DFT results

CoAg$_4$O$_4$ [P4$_2$/nmc]
functional: r2SCAN meta-GGA
remark: the magnetic order is undecided
maximum local moment m$_{max}$: 2.88 μ_B
volume magnetization μ$_{0M}$: 0.32 T
absolute DOS spin polarization at E$_F$: 73 %
ferromagnetic stabilization energy relative to the lowest competing magnetic order: 0.4 meV per magnetic atom

K$_2$SiO$_3$ [C2/m]
functional: r2SCAN+rVV10
E$_{form}$: -2.55 eV per atom
measured: K2SiO3 (phase not stated): formation enthalpy -365.9 kcal/mol (298 K)